Computed values

PBE predicts that monoclinic MoWN2 (C2/m, monoclinic) (uniaxially strained by -0.5% along [010]) has a strain energy of 0.480 meV/atom and a uniaxial stress (+ tensile, − compressive) of -2.544 GPa. rev-vdW-DF2 predicts that orthorhombic WMo3Te8 (Imm2, orthorhombic) (+2% biaxial strain in (010), no Poisson relaxation) (remark: doubtful: two programs disagree under rev-vdW-DF2) has a strain energy of 9.259 meV/atom. CHGNet 0.3.0 (machine-learned potential) predicts that monoclinic VNb2TaO10 (Pm, monoclinic) (uniaxially strained by -1.5% along [100]) has a strain energy of 1.247 meV/atom and a uniaxial stress (+ tensile, − compressive) of -2.135 GPa. PBEsol gives tetragonal SnZrSr2O6 (I4/m, tetragonal) (+2% biaxial strain in (110), no Poisson relaxation) a strain energy of 12.90 meV/atom and an avg. in-plane stress (+ = tension) of 7.388 GPa. CHGNet 0.3.0 (machine-learned potential) gives ZnP2O6 (Cc) (-1% uniaxial strain along [100]) a strain energy of 0.263 meV/atom and a uniaxial stress (+ tensile, − compressive) of -0.550 GPa. PBEsol gives a 2D sheet of lead(II) oxide (PbO) (+6% in-plane uniaxial strain perpendicular to the shortest lattice vector, other dimensions fixed) a strain energy of 10.88 meV/atom and a σ2D (uniaxial, tensile positive) of 1.447 N/m. PET-OMAD-S (machine-learned potential) gives lonsdaleite silicon (+0.5% equibiaxial strain in (10-10)) a strain energy of 0.571 meV/atom and an avg. in-plane stress (+ = tension) of 0.901 GPa. PET-OMat-S (machine-learned potential) predicts that a sheet of Sn3S4Se2 (+1% biaxial strain in its plane) has a strain energy of 1.957 meV/atom and an avg. in-plane σ2D (tension > 0) of 0.753 N/m.